Computed values

v2-sregTM gives a (100) slab of RbLiCl<sub>2</sub> (rubidium lithium chloride) in P4/nmm (7.1 Å film) a theoretical band gap of 5.0 eV.
DFT-HSE06 predicts that a film with its surfaces parallel to the (101) planes of CCo<sub>4</sub>Fe<sub>2</sub>Ge<sub>2</sub> (about 12 Å thick ({111} on the underlying cubic axes), with Pt for the outermost Co) has a theoretical band gap of 0.0 eV.
DFT-r2SCAN predicts that Zr3Ti3CoS2 in P-62m has a theoretical band gap of 0.0 eV.
DFT-HSE06 predicts that a (110) slab of Mn-Fe-Pt-Ni compound MnFe<sub>3</sub>PtNi<sub>3</sub> in P4mm (3.7 Å film) has a theoretical band gap of 0.0 eV.